Within HSE06, CrOCl [Pmmn] is found to have an optical dielectric constant of 4.04, a refr. index of 2.01, a Δn of 0.289, a reflectance in the transparent region below the gap of 0.113 and an optical polarizability of 5.70 Å³ per formula unit.
Cs<sub>2</sub>Mg(SCN)<sub>4</sub>·2H<sub>2</sub>O [C2/c] was studied in r²SCAN and r²SCAN+rVV10, where its optical dielectric constant equals 2.88, its ionic part of the relative permittivity equals 2.65, its refr. index equals 1.70, its Δn equals 0.175, its reflectance in the transparent region below the gap equals 0.067 and its optical polarizability equals 33.0 Å³ per formula unit.
Within HSE06, Cu3NbTe2Se2 [Cmm2] is found to have an optical dielectric constant of 7.47, a refr. index of 2.73, a Δn of 0.142, a reflectance in the transparent region below the gap of 0.215 and an optical polarizability of 31.2 Å³ per formula unit.
Within r²SCAN+U and HSE06, AlCo<sub>2</sub>O<sub>4</sub> [Imma] is found to have an optical dielectric constant of 4.53, an ionic part of the relative permittivity of 4.31, a refr. index of 2.13, a Δn of 0.101, a reflectance in the transparent region below the gap of 0.130 and an optical polarizability of 8.56 Å³ per formula unit.